DFT results

r²SCAN gives an O atom (bonded to 1 In and 2 Ga; 2.90 Å from the defect) at an O vacancy holding two H (charge 0; as two H on metals; the missing O was bonded to 2 Ga and 2 Zn; nearest metals Ga at 1.8 Å, Zn at 2.1 Å, Ga at 2.7 Å, Zn at 2.7 Å and Zn at 3.6 Å) in InGaZnO<sub>4</sub> (amorphous, low density, 5.24 g/cm³) (remark: such values missed their lab check; a learned potential made the glass; includes a lasting rearrangement of the glass) a ¹⁷O quadrupolar coupling constant C_Q of 4.46 MHz and an asymmetry parameter η of the electric field gradient tensor of 0.20.